Compound  Case  Functional  Remark  Mean Born effective charge of Pr [e]  Mean Born effective charge of Zr [e]  Mean Born effective charge of O [e]
Pca2₁ ZrO2 with 12.5% Pr on cation sites, compensated by vacancies on 3.12% of O sites  unstressed, disorder represented by a single Zr28Pr4O62 quasirandom cell  r2SCAN+rVV10  the polar phase is strongly distorted  4.16  5.34  -2.68